Simulation summary

- Cs2HOCl, (010)-oriented film, about 9 Å thick, orientation given in the ordered crystal's axes, with potassium in place of the outermost cesium: DFT (LDA) ionization energy 4.94 eV